Computed values

Formula, Symmetry, System, Functional, Remark, Result
CsVCl3, P63/mmc, -, r2SCAN+U+rVV10, -, vibrational free energy at 50 K 28 meV per atom; vibrational free energy at 100 K 23 meV per atom; vibrational free energy at 200 K 0.0 meV per atom; vibrational free energy at 298 K -33 meV per atom; vibrational free energy at 600 K -179 meV per atom; vibrational free energy at 1000 K -432 meV per atom
TmVO4, I41/amd, at 300 K, DFT-r2SCAN, -, "single-grain lattice thermal conductivity κl (a axis, 100 nm grain) 4.8 W/m-K; lattice thermal conductivity κL of an individual 100 nm crystallite along the b axis 4.8 W/m-K; lattice thermal conductivity along the c axis within a single 100 nm grain 6.3 W/m-K"
LaSeF, #187, absolute temperature 300 K, DFT-r2SCAN, -, phonon thermal conductivity along the a axis 7.5 W/m-K; lattice thermal conductivity along [010] 7.5 W/m-K; κ_lat (c axis) 6.8 W/m-K
HfTi2Ni4Sb4, I-42m, -, r2SCAN+SOC, "The undoped crystal's own electrons and holes change the coefficient by 10 μV/K or more up to 10¹⁸ per cm³ at 600 K and up to 10¹⁹ at 900 K, and the second set's often at heavier doping and lower temperature too. Those values, of which some even have their sign reversed, hang on the gap, and on giving electrons and holes the same relaxation time. HSE06 gives these bands a gap of 0.88 eV", thermoelectric power of the undoped crystal parallel to the a axis at 600 K 139 uV/K; thermoelectric power of the undoped crystal parallel to the a axis at 900 K 4 uV/K; intrinsic c-axis thermopower at 600 K -307 uV/K; intrinsic c-axis thermopower at 900 K -241 uV/K
Mg2Ga2Se5, #164, absolute temperature 300 K, r2SCAN+rVV10, -, median velocity of phonons carrying heat along the best-conducting direction 1.7 km/s; median phonon scattering time for heat-carrying modes in the direction of best heat conduction 14 ps
AgBi2RhO6, R3, electrons, HSE06+SOC, -, 600 K Seebeck coefficient when doped to 1e+18 carriers per cubic centimeter -657 uV/K; 600 K Seebeck coefficient when doped to 1e+19 carriers per cubic centimeter -467 uV/K; 600 K Seebeck coefficient when doped to 1e+20 carriers per cubic centimeter -273 uV/K; 600 K Seebeck coefficient when doped to 1e+21 carriers per cubic centimeter -105 uV/K
KVO2(SeO4)·3H2O, #4, electron transport, r2SCAN+SOC, -, 300 K Seebeck coefficient when doped to 1e+18 carriers per cubic centimeter -733 uV/K; 300 K Seebeck coefficient when doped to 1e+19 carriers per cubic centimeter -535 uV/K; 300 K Seebeck coefficient when doped to 1e+20 carriers per cubic centimeter -338 uV/K; 300 K Seebeck coefficient when doped to 1e+21 carriers per cubic centimeter -148 uV/K
CaZn2Sb2, #164, -, r2SCAN+rVV10, "may be too low, without LO-TO splitting", largest phonon frequency in the Brillouin zone 217 cm-1
Tb2SnS5, Pbam, at 300 K, DFT-r2SCAN, -, phonon frequency below which 50% of the heat is carried for a grain size of 100 nm 72 cm-1; phonon frequency below which 90% of the heat is carried for a grain size of 100 nm 183 cm-1
GeSbP, #6, absolute temperature 600 K, r2SCAN+rVV10, -, phonon frequency below which 50% of the heat is carried for a grain size of 100 nm 59 cm-1; phonon frequency below which 90% of the heat is carried for a grain size of 100 nm 129 cm-1
SrSnP, P4/nmm, -, PBEsol+SOC, -, temperature coefficient of resistivity at 300 K 0.35 % per K; volume resistivity at 77 K 7.5 μΩ-cm; resistivity of a 8 nm nanowire along the most favorable of the three axes at 300 K 52 μΩ-cm; current-weighted electron mean free path at 300 K 7.6 nm; Drude momentum relaxation time at 300 K 8.3 fs; Wiedemann–Franz electronic thermal conductivity at 300 K 21 W/m-K
Pb2Ti4O9F2, #12, -, DFT-r2SCAN, -, Ti–O nearest-neighbor distance 1.76 Å; Ti–F nearest-neighbor distance 2.29 Å; Pb–F nearest-neighbor distance 2.42 Å
SrZrO3, #127, O 1s XPS peak, DFT-HSE06, -, binding energy relative to the valence band maximum 526.22 eV
SrMg2V2O8, #110, absolute temperature 300 K, DFT-r2SCAN, -, heat-carrier mean free path (median) 9.8 nm; median group speed of heat-conducting phonon modes 2.4 km/s; κ-weighted median phonon relaxation time 4.1 ps
BaCaGe, #129, -, DFT-r2SCAN, "may be too low, without LO-TO splitting", largest phonon frequency in the Brillouin zone 234 cm-1
BiMn2O2(PO4), #62, -, r2SCAN+U, -, per-axis rms displacement of Bi atoms from equilibrium at 0 K 0.032 Å; per-axis rms displacement of Mn atoms from equilibrium at 0 K 0.045 Å; per-axis rms displacement of P atoms from equilibrium at 0 K 0.042 Å; per-axis rms displacement of O atoms from equilibrium at 0 K 0.063 Å
Ca5Si2N6, #15, hole carriers, r2SCAN+SOC, -, 600 K Seebeck coefficient when doped to 1e+18 carriers per cubic centimeter 651 uV/K; 600 K Seebeck coefficient when doped to 1e+19 carriers per cubic centimeter 453 uV/K; 600 K Seebeck coefficient when doped to 1e+20 carriers per cubic centimeter 259 uV/K; 600 K Seebeck coefficient when doped to 1e+21 carriers per cubic centimeter 95 uV/K
ZnGa2Te2S2, P1, -, r2SCAN and r2SCAN+rVV10, signs depend on the cell's orientation, lattice-mediated part of the Pockels coefficient r52 0.41 pm/V; lattice-mediated part of the Pockels coefficient r63 0.26 pm/V; lattice-mediated part of the Pockels coefficient r41 0.58 pm/V; lattice-mediated part of the Pockels coefficient r43 0.58 pm/V; lattice-mediated part of the Pockels coefficient r32 0.26 pm/V; lattice-mediated part of the Pockels coefficient r22 0.49 pm/V
BaIr2O6, #146, -, DFT-r2SCAN, -, per-axis rms displacement of Ba atoms from equilibrium at 0 K 0.040 Å; per-axis rms displacement of Ir atoms from equilibrium at 0 K 0.026 Å; per-axis rms displacement of O atoms from equilibrium at 0 K 0.054 Å
Cu2NiF5, #63, absolute temperature 300 K, r2SCAN+U, "metallic, and in good metals electrons carry most of the heat; the lattice part leaves out scattering by electrons, so may be too high", phonon thermal conductivity along the a axis 3.1 W/m-K; lattice thermal conductivity along [010] 1.6 W/m-K; κ_lat (c axis) 2.5 W/m-K
NiFeTa4O12, #65, absolute temperature 600 K, r2SCAN+U, -, heat-carrier mean free path (median) 7.3 nm; median group speed of heat-conducting phonon modes 2.7 km/s; κ-weighted median phonon relaxation time 2.5 ps
SrZnNi(PO4)2, #2, -, r2SCAN+U, -, gravimetric heat capacity at constant volume (298 K) 0.551 J g⁻¹ K⁻¹
PtCr2O8, #12, -, r2SCAN+rVV10, -, mean on-site force constant Φii of Pt 652 N/m; mean on-site force constant Φii of Cr 912 N/m; mean on-site force constant Φii of O 290 N/m
Ca5P3H, P63/mcm, -, DFT-r2SCAN, -, high-frequency dielectric constant ε∞ 7.81; ionic dielectric constant ε_ion 24.4; index of refraction 2.79; double refraction 0.127; R (below Eg) 0.224; electronic part of the polarisability (αel) 32.0 Å³ per formula unit
HfVSi, #129, -, PBEsol+SOC, -, a-axis plasma energy 4.0 eV; plasma frequency ωp along c 2.7 eV
Ba2YVO6, #225, -, DFT-r2SCAN, -, mean on-site force constant Φii of Ba 95 N/m; mean on-site force constant Φii of Y 246 N/m; mean on-site force constant Φii of V 314 N/m; mean on-site force constant Φii of O 152 N/m
ZnFeRhO4, #74, absolute temperature 300 K, r2SCAN+U, -, phonon thermal conductivity along the a axis 24 W/m-K; lattice thermal conductivity along [010] 29 W/m-K; κ_lat (c axis) 22 W/m-K
CdPdF6, #148, -, DFT-r2SCAN, -, per-axis rms displacement of Cd atoms from equilibrium at 0 K 0.043 Å; per-axis rms displacement of Pd atoms from equilibrium at 0 K 0.036 Å; per-axis rms displacement of F atoms from equilibrium at 0 K 0.068 Å
BiO(NO3), #39, electron transport, HSE06+SOC, -, 600 K Seebeck coefficient when doped to 1e+18 carriers per cubic centimeter -689 uV/K; 600 K Seebeck coefficient when doped to 1e+19 carriers per cubic centimeter -491 uV/K; 600 K Seebeck coefficient when doped to 1e+20 carriers per cubic centimeter -292 uV/K; 600 K Seebeck coefficient when doped to 1e+21 carriers per cubic centimeter -96 uV/K
CdGa4As4Se, #160, -, r2SCAN+SOC, "The undoped crystal's own electrons and holes change the coefficient by 10 μV/K or more up to 10¹⁸ per cm³ at 900 K, and the second set's often at heavier doping and lower temperature too. Those values hang on the gap, and on giving electrons and holes the same relaxation time. r2SCAN usually makes a gap too narrow. HSE06 gives these bands a gap of 1.04 eV", ratio of electrical conductivity to relaxation time at 600 K without doping 0.0049 ×10¹⁸ per Ω m s; ratio of electrical conductivity to relaxation time at 900 K without doping 0.073 ×10¹⁸ per Ω m s
Sr2La2MgTi3O12, P1, -, DFT-r2SCAN, -, static dielectric constant ε0 111.0
AgRuO4, #88, -, DFT-r2SCAN, -, E_form -0.66 eV per atom